Calculated properties

At the HSE06-D3(BJ)//r2SCAN+rVV10 with a CCSD(T) cluster correction level, the etch step (*O)3Si(CH3) + HF(g) + HF(g) → (*O)2SiF(CH3) + *OH + HF(g) (HF breaking the Si-O back bond, with a second HF as the proton's relay) on α-cristobalite SiO2(101) surface with 4.9 Si-CH3 groups per nm² (cell area 1.63 nm²) (remark: r2SCAN+rVV10 missed its lab check on barriers; a higher saddle may lie on the way; the saddle covers only a later part of the step) shows an activation barrier relative to the adsorbed reactants of 1.39 eV and a transition state energy ETS referenced to the free reactants of 0.62 eV.